Task: estimate the r2SCAN+rVV10 result for the reaction GaCl3(g) → GaCl2* + Cl* (dissociative adsorption; the two halves go to the two atoms of one dimer) at whichever two nearby dimer atoms give the lowest path (bare Si and bare Si) on unpassivated, adsorbate-free Si(001) surface, 2×1 (2.36 nm² cell).
Answer: d_Ga-Si (new bond, final state) 2.37 Å and d_Cl-Si (new bond, final state) 2.11 Å